Calculated properties

Crystal & System & Method & Smallest interatomic distance between non-bonded adsorbate H and surface Ru atoms [Å] \\
\hline
W(NtBu)2(NMe2)2 adsorbed on Ru(0001), with a full layer of H in fcc hollows & coverage 0.63 per nm², intact & r2SCAN+rVV10 & 2.92 \\